Task: estimate the r2SCAN result for Cd₃Hg₃SeTe₅ (No. 25).
Answer: formation energy from the elements -0.39 eV per atom